Calculated properties

* CoCu₂O₅Sb (#15): r²SCAN+U+rVV10 (remark: the magnetic order is undecided) magnetization 0.00 T, min(E_non-FM) − EFM -16 meV per magnetic atom